Calculated properties

lithium boron nitride (P2_1/c) / r²SCAN / hole Frohlich coupling 4.41 / hole polaron binding 321 meV / mean longitudinal polar phonon 68 meV
rock-salt LaAs (Fm-3m) / HSE06 + spin-orbit coupling / undoped Seebeck coefficient with scattering by density of states (300 K) -31 μV/K / undoped Seebeck coefficient with scattering by density of states (600 K) -37 μV/K / undoped Seebeck coefficient with scattering by density of states (900 K) -41 μV/K